Calculated properties

- Nb-W-Al-Sn compound Nb3W3AlSn [#146]: PET-OMAD-S (machine-learned potential) GH 83.35 GPa, Young's modulus E in the Hill approximation 219.0 GPa, second-order elastic constant C11 302.2 GPa, second-order elastic constant C12 136.3 GPa, second-order elastic constant C13 150.5 GPa, second-order elastic constant C33 283.8 GPa
- BaPdPt2O6 [Cmmm]: MACE-MPA-0 (machine-learned potential) GH 48.38 GPa, Young's modulus E in the Hill approximation 130.0 GPa, Poisson's ratio (Hill) 0.343, longitudinal sound velocity vl (polycrystalline) 4.732 km s⁻¹, polycrystalline shear wave velocity 2.311 km s⁻¹, elastic Debye temperature θD 325.6 K